Within r2SCAN, KLiBaMgP2 in Pmma is found to have a V/N of 26 Å^3/atom. the copper indium selenide CuInSe2 in I-42d (temperature: 300) was studied in Boltzmann equation in PET-MAD, on a structure that the potential relaxed and DFT didn't, where its κC/(κP + κC) at room temperature (phonon BTE, ML potential) equals 2.00 %, its Γ_4ph/Γ_total of heat-carrying modes (300 K, BTE, ML potential) equals 21.0 %, its phonon MFP at 50% of cumulative κL at room temperature from the Boltzmann transport equation with an MLIP equals 172.6 nm, its κ_lat (a axis, 300 K, MLIP-BTE) equals 6.08 W/m-K, its lattice thermal conductivity κb at room temperature from BTE calculations with an ML potential equals 6.08 W/m-K and its MLIP-based BTE lattice thermal conductivity along c at room temperature equals 5.76 W/m-K. Measurements on it find a thermal conductivity of 0.086 W/(cm K) (chalcopyrite) and a thermal conductivity of 3.7 W/(m K) (chalcopyrite, 300 K). the Sr-Pb compound Sr2Pb in Fm-3m was studied in G₀W₀@r2SCAN (with r2SCAN's spin-orbit coupling added), where its calculated direct QP gap (G₀W₀+SOC) equals 0.85 eV and its calculated ΔEg (direct minus fundamental, SOC-corrected G0W0) equals 0.14 eV. Ba4As2Se in I-42d (temperature: 600, bands: hse06, carriers: holes, doping: 19) was studied in perturbation theory (r2SCAN), where its electronic dielectric constant supplied to AMSET equals 7.6. Within PBEsol, the Ba-Pt-Au compound BaPt2Au in R-3m is found to have a V/N of 25 Å^3/atom. Ti4B4CO in R3m was studied in r2SCAN, where its V/N equals 9 Å^3/atom. BeSiO3 in Cc was studied in r2SCAN, where its V/N equals 11 Å^3/atom. The (11-21) surface of BaRh3Ge2 in P6/mmm was studied in r2SCAN, where its work function Φ equals 3.6 eV. the rubidium titanium fluoride RbTiF5 in Imma was studied in HSE06, where its calculated Eg^dir equals 6.25 eV. Y2Si2O7 in C2/m (temperature: 300) was studied in Boltzmann equation in PET-MAD, on a structure that the potential relaxed and DFT didn't, where its κC/(κP + κC) at room temperature (phonon BTE, ML potential) equals 3.20 %, its Γ_4ph/Γ_total of heat-carrying modes (300 K, BTE, ML potential) equals 11.0 %, its phonon MFP at 50% of cumulative κL at room temperature from the Boltzmann transport equation with an MLIP equals 36.7 nm, its κ_lat (a axis, 300 K, MLIP-BTE) equals 11.06 W/m-K, its lattice thermal conductivity κb at room temperature from BTE calculations with an ML potential equals 6.55 W/m-K and its MLIP-based BTE lattice thermal conductivity along c at room temperature equals 8.02 W/m-K. In2AsSe in P4/mmm was studied in r2SCAN, where its V/N equals 24 Å^3/atom. the titanium molybdenum silicide TiMoSi4 in Cmmm was studied in r2SCAN, where its V/N equals 14 Å^3/atom. Within PBEsol, the (023) surface of Hf2TiPt3Zn3 in Cmcm is found to have a surface energy of 1.9 J m⁻². Within r2SCAN+U, Ti2NbO6 in C2/m is found to have a net magnetic moment μ of 0.0 μ_B/atom. Within r2SCAN+rVV10, TlBi in I41/amd is found to have a net magnetic moment μ of 0.0 μ_B/atom. Within Boltzmann equation in r2SCAN, Ra3GaN3 in P21/c is found to have a relative coherence contribution to the lattice thermal conductivity at room temperature (BTE, r2SCAN) of 24.79 %, a κL,max/κL,min at room temperature (r2SCAN, BTE) of 1.59, a r2SCAN BTE phonon thermal conductivity κph in the direction of poorest heat conduction at room temperature of 0.82 W/m-K, a mean phonon Γ/ω at room temperature (r2SCAN BTE) of 3.87 % and a r2SCAN direction-averaged lattice thermal conductivity κL at room temperature of 1.13 W/m-K.